First-principles data

AM05 gives GaCu<sub>3</sub>Y<sub>2</sub> (space group Cm, #8) a density of electronic states g(E) within roughly 0.2 eV on either side of the Fermi level of 0.658 states/eV per atom.

r²SCAN gives Zr2TaNbGe2 (space group P-4m2) a phonon-induced electrical resistivity parallel to the basal plane at 300 K of 13.92 uOhm cm, a phonon contribution to the c-axis resistivity at 300 K of 39.79 uOhm cm, an electron-phonon coupling strength λ of 0.238 and an electron mean free path λ (300 K) of 11.57 nm.

PBEsol gives MgZn2SSe2 (space group I-4m2) (+2% biaxial strain in the (100) plane) (remark: without LO-TO splitting) a highest phonon wavenumber at q = 0 (without LO–TO splitting) of 331 cm⁻¹.

r²SCAN gives GaMnSi (space group I4/mmm, #139) (+1% (001) biaxial strain) an atomic volume of 13.4 Å³ per atom.

HSE06 gives Pd<sub>3</sub>NbMg<sub>2</sub> (space group P4/mmm, #123) a bulk modulus of 128 GPa.

LDA predicts that Ca2Rh2Zn (space group Immm) has a density of electronic states g(E) within roughly 0.2 eV on either side of the Fermi level of 0.598 states/eV per atom.

PBEsol gives VTiCN (space group I41md) a bulk modulus of 304 GPa.

PBEsol gives AlGa<sub>2</sub>P<sub>2</sub>As (space group P-3m1, #164) (remark: without LO-TO splitting) a highest phonon wavenumber at q = 0 (without LO–TO splitting) of 275 cm⁻¹.

OFR2 predicts that Co<sub>2</sub>La<sub>2</sub>Ca (space group P2/m, #10) has a density of electronic states g(E) within roughly 0.4 eV on either side of the Fermi level of 1.226 states/eV per atom.

r²SCAN+D3(BJ) predicts that BaCdB2O5 (space group C2) has an atomic volume of 13.6 Å³ per atom.

r²SCAN predicts that Cu<sub>2</sub>Co<sub>3</sub>Fe (space group P2/m, #10) has a magnetic moment per atom of 1.42 Bohr magnetons per atom.

SevenNet-0 (machine-learned potential) gives Ca<sub>2</sub>H<sub>2</sub>O<sub>2</sub>ClBr (space group P3m1, #156) an isotropic shear modulus μ (Hill approximation) of 15.97 GPa, a Hill-averaged Young's modulus of 41.90 GPa, a C<sub>11</sub> of 71.33 GPa, a C<sub>12</sub> of 29.09 GPa, a C<sub>13</sub> of 25.82 GPa and a C<sub>33</sub> of 42.85 GPa.

MACE-MPA-0 (machine-learned potential) predicts that BaAl2SiSe6 (space group P1) (+2.4% biaxial strain in the (010) plane) has a strain-induced change in total energy of 4.865 meV atom⁻¹ and an average in-plane stress (tensile positive) of 1.131 GPa.

r²SCAN+rVV10 gives PdNi<sub>5</sub>V<sub>2</sub> (space group I4/mmm, #139) a density of electronic states g(E) within roughly 0.4 eV on either side of the Fermi level of 0.930 states/eV per atom, a spin polarization P close to the Fermi level of 77.56 %, a highest spin moment of any atom of 1.208 μ_B and an energy of mixing ΔE<sub>mix</sub> (reference states: VPd<sub>3</sub> and VNi<sub>3</sub>, both in space group Pm-3m) of 45.34 meV atom⁻¹.

HSE06 predicts that ZnSr<sub>2</sub>O<sub>2</sub>I<sub>2</sub> (space group C2/m, #12) has a calculated E<sub>g</sub> of 4.37 eV.

HSE06 gives Sc<sub>2</sub>O<sub>3</sub> (space group R-3, #148) a calculated E<sub>g</sub> of 5.92 eV. When Sc2O3 (Ia-3) is measured, the band gap is 5.7 eV.